At the DFT-PBEsol level, a (0001) film of TaCo2Ni (about 12 Å thick (on the ordered crystal's own axes)) shows a near-Fermi-level density of states (DOS, window half-width ≈ 0.2 eV) of 0.877 states/eV per atom, a spin polarization ratio near the Fermi energy of -53.80 % and a largest single-site spin moment (m$_{max}$) of 0.836 μ_B.

According to DFT-PBEsol, a (0 1 0)-oriented surface of MnFeGe [Pmmn] (d$_{slab}$ = 9.4 Å) has a near-Fermi-level density of states (DOS, window half-width ≈ 0.2 eV) of 0.750 states/eV per atom, a spin polarization ratio near the Fermi energy of -40.28 % and a largest single-site spin moment (m$_{max}$) of 3.132 μ_B.

At the DFT-PBEsol level, a (100)-cut slab of CaAu$_2$GaAl (thickness ≈ 8 Å) shows a near-Fermi-level density of states (DOS, window half-width ≈ 0.2 eV) of 0.578 states/eV per atom.

According to MS-PBEl, a (1 1 0)-oriented surface of In$_6$HgTe$_4$ [P$\bar{1}$] (d$_{slab}$ = 12.1 Å) has a near-Fermi-level density of states (DOS, window half-width ≈ 0.2 eV) of 0.260 states/eV per atom.